Computed values

Q: What does r2SCAN+rVV10 give for CuZn(110)/corundum-type Al2O3(11−20)?
A: The interfacial spacing d is 2.01 angstrom.

Task: estimate the r2SCAN+rVV10 result for L12 HfIr3(100) grown on orthorhombic In4Se3(100).
Answer: closest atomic contact across the interface 2.40 angstrom and interface dipole 0.15 eV